Simulation summary

1. Tl2CoP2O7 (P-421m): PBE+U a-axis lattice constant 8.073 Å, lattice constant c 6.118 Å
2. Ge1 Si1 (#156), +2.4% uniaxial strain along [11-20]: Tersoff (force field) E_strain 5.460 meV per atom, stress along the uniaxial loading direction (positive for tension) 3.437 GPa
3. Al1 As2 In3 N2 (#6), -2.25% uniaxial strain along [100]: PET-OMat-S (machine-learned potential) volume per atom 20 Å^3/atom
4. cadmium zinc sulfide (Cd₃ZnS₄) (#6), +1% biaxial strain in the (001) plane, other dimensions held: PBE calculated lowest direct band-gap energy E_dir 1.211 eV